DFT results

r²SCAN run on Sr4CaF10 [I4/m, no. 87] finished: ⟨q_Bader⟩(Sr) = 1.72 e, ⟨q_Bader⟩(Ca) = 1.71 e, ⟨q_Bader⟩(F) = -0.86 e
r2SCAN+rVV10 run on FrNbBr6 [C2/c] finished: ⟨q_Bader⟩(Fr) = 0.87 e, ⟨q_Bader⟩(Nb) = 2.18 e, ⟨q_Bader⟩(Br) = -0.51 e
r²SCAN run on Ba2MgGa [Cmcm, no. 63] finished: ⟨q_Bader⟩(Ba) = 0.94 e, ⟨q_Bader⟩(Mg) = 0.53 e, ⟨q_Bader⟩(Ga) = -2.41 e
r2SCAN+rVV10 run on Ca2Ag3USe6 [C2/m, no. 12] finished: ⟨q_Bader⟩(Ag) = 0.41 e, ⟨q_Bader⟩(Ca) = 1.48 e, ⟨q_Bader⟩(U) = 2.00 e, ⟨q_Bader⟩(Se) = -1.03 e
r²SCAN run on Y2PdGa6 [P-3m1, no. 164] finished: ⟨q_Bader⟩(Y) = 1.59 e, ⟨q_Bader⟩(Pd) = -0.90 e, ⟨q_Bader⟩(Ga) = -0.38 e
r²SCAN run on V2Pd6Pt [C2/m, no. 12] finished: ⟨q_Bader⟩(V) = 1.27 e, ⟨q_Bader⟩(Pd) = -0.31 e, ⟨q_Bader⟩(Pt) = -0.69 e
r2SCAN+rVV10 run on La2SnBr8 [C2/m, no. 12] finished: ⟨q_Bader⟩(La) = 2.01 e, ⟨q_Bader⟩(Sn) = 1.20 e, ⟨q_Bader⟩(Br) = -0.65 e
r²SCAN run on UOsB4 [Cmmm, no. 65] finished: ⟨q_Bader⟩(U) = 1.73 e, ⟨q_Bader⟩(Os) = -0.09 e, ⟨q_Bader⟩(B) = -0.41 e
r²SCAN run on KAuS5 [Ibam, no. 72] finished: ⟨q_Bader⟩(K) = 0.86 e, ⟨q_Bader⟩(Au) = 0.10 e, ⟨q_Bader⟩(S) = -0.19 e
r²SCAN run on Mo2NiPt [Pmmn] finished: ⟨q_Bader⟩(Mo) = 0.66 e, ⟨q_Bader⟩(Ni) = -0.21 e, ⟨q_Bader⟩(Pt) = -1.11 e
r²SCAN run on Na3CeNp2N6 [C2/m] finished: ⟨q_Bader⟩(Na) = 0.84 e, ⟨q_Bader⟩(Ce) = 2.00 e, ⟨q_Bader⟩(Np) = 2.24 e, ⟨q_Bader⟩(N) = -1.50 e
r2SCAN+rVV10 run on TaIrSe4 [Pmn2_1, no. 31] finished: ⟨q_Bader⟩(Ir) = 0.07 e, ⟨q_Bader⟩(Ta) = 1.86 e, ⟨q_Bader⟩(Se) = -0.48 e
r²SCAN run on Mg6Ir11B5 [Pmm2] finished: ⟨q_Bader⟩(Mg) = 1.63 e, ⟨q_Bader⟩(Ir) = -0.97 e, ⟨q_Bader⟩(B) = 0.17 e
r²SCAN run on LaTaO3(TeO3) [P-1, no. 2] finished: ⟨q_Bader⟩(La) = 2.26 e, ⟨q_Bader⟩(Ta) = 2.96 e, ⟨q_Bader⟩(Te) = 2.40 e, ⟨q_Bader⟩(O) = -1.27 e
r²SCAN run on TaIrZn [P-62m, no. 189] finished: ⟨q_Bader⟩(Ta) = 1.34 e, ⟨q_Bader⟩(Ir) = -1.47 e, ⟨q_Bader⟩(Zn) = 0.13 e
r²SCAN run on SrCaGa3 [Cmcm, no. 63] finished: ⟨q_Bader⟩(Sr) = 1.37 e, ⟨q_Bader⟩(Ca) = 1.37 e, ⟨q_Bader⟩(Ga) = -0.91 e
r²SCAN run on AgZn8 [I4/mmm] finished: ⟨q_Bader⟩(Ag) = -0.34 e, ⟨q_Bader⟩(Zn) = 0.04 e
r2SCAN+rVV10 run on Tl3LaSb2Te6 [C2/m, no. 12] finished: ⟨q_Bader⟩(Tl) = 0.45 e, ⟨q_Bader⟩(La) = 1.71 e, ⟨q_Bader⟩(Sb) = 0.68 e, ⟨q_Bader⟩(Te) = -0.74 e
r2SCAN+rVV10 run on C12H8Ag3N3O7 [P-1, no. 2] finished: ⟨q_Bader⟩(Ag) = 0.64 e, ⟨q_Bader⟩(C) = 0.46 e, ⟨q_Bader⟩(O) = -0.94 e, ⟨q_Bader⟩(N) = -0.57 e, ⟨q_Bader⟩(H) = 0.11 e
r²SCAN run on La4O4SeS2 [Amm2, no. 38] finished: ⟨q_Bader⟩(La) = 2.06 e, ⟨q_Bader⟩(O) = -1.36 e, ⟨q_Bader⟩(Se) = -1.26 e, ⟨q_Bader⟩(S) = -0.77 e
r²SCAN run on Ir2AgB2 [I4/mmm, no. 139] finished: ⟨q_Bader⟩(Ir) = -0.53 e, ⟨q_Bader⟩(Ag) = -0.02 e, ⟨q_Bader⟩(B) = 0.54 e
r²SCAN run on Y4RhAu3 [P4/mmm] finished: ⟨q_Bader⟩(Y) = 1.70 e, ⟨q_Bader⟩(Rh) = -1.75 e, ⟨q_Bader⟩(Au) = -1.69 e
r2SCAN+U run on CsAgNiF5 [Imma, no. 74] finished: ⟨q_Bader⟩(Cs) = 0.94 e, ⟨q_Bader⟩(Ag) = 1.15 e, ⟨q_Bader⟩(Ni) = 1.52 e, ⟨q_Bader⟩(F) = -0.72 e
r²SCAN run on Ba2Pd6As3 [P-62m] finished: ⟨q_Bader⟩(Ba) = 1.30 e, ⟨q_Bader⟩(Pd) = -0.25 e, ⟨q_Bader⟩(As) = -0.36 e
r2SCAN+rVV10 run on V3S2 [I4/mmm, no. 139] finished: ⟨q_Bader⟩(V) = 0.73 e, ⟨q_Bader⟩(S) = -1.09 e
r²SCAN run on V7C3 [Pnma] finished: ⟨q_Bader⟩(V) = 0.81 e, ⟨q_Bader⟩(C) = -1.88 e
r²SCAN run on YAuSnS3 [Pnma] finished: ⟨q_Bader⟩(Y) = 2.05 e, ⟨q_Bader⟩(Au) = -0.03 e, ⟨q_Bader⟩(Sn) = 1.15 e, ⟨q_Bader⟩(S) = -1.06 e
r²SCAN run on eta-Ti4Cu2O finished: ⟨q_Bader⟩(Ti) = 1.12 e, ⟨q_Bader⟩(Cu) = -1.49 e, ⟨q_Bader⟩(O) = -1.48 e
r²SCAN run on ScPd8Te2 [Immm] finished: ⟨q_Bader⟩(Sc) = 1.68 e, ⟨q_Bader⟩(Pd) = -0.28 e, ⟨q_Bader⟩(Te) = 0.27 e
r²SCAN run on MgCuGa5 [P4/mmm] finished: ⟨q_Bader⟩(Mg) = 1.61 e, ⟨q_Bader⟩(Cu) = -0.35 e, ⟨q_Bader⟩(Ga) = -0.25 e
r²SCAN run on MnTh2N4 [I4/mmm, no. 139] finished: ⟨q_Bader⟩(Mn) = 1.63 e, ⟨q_Bader⟩(Th) = 2.45 e, ⟨q_Bader⟩(N) = -1.63 e
r2SCAN+rVV10 run on KCrP2Se4S3 [C2] finished: ⟨q_Bader⟩(K) = 0.86 e, ⟨q_Bader⟩(Cr) = 1.32 e, ⟨q_Bader⟩(P) = 0.97 e, ⟨q_Bader⟩(Se) = -0.47 e, ⟨q_Bader⟩(S) = -0.74 e